a-InGaZnO4 at a low density of 5.53 g/cm³, O atom (neighbours Ga at 1.82 Å (which has 3 O), Ga at 1.88 Å (3 O), Zn at 2.01 Å (4 O); 2.4 Å from the defect) at an O vacancy holding one H (charge 0; as H on metal; the missing O was bonded to 1 In and 2 Ga; nearest metals Ga at 1.6 Å, In at 2.1 Å, Ga at 2.4 Å, In at 3.5 Å and Zn at 3.5 Å) | HSE06 on r²SCAN geometries (remark: not checked against measurements; a learned potential made the glass; this form is never the stable one in HSE06) | isotropic ¹⁷O hyperfine coupling -41.2 MHz | principal ¹⁷O hyperfine value (smallest in size) -29.9 MHz | principal ¹⁷O hyperfine value (middle in size) -30.6 MHz | principal ¹⁷O hyperfine value (largest in size) -63.1 MHz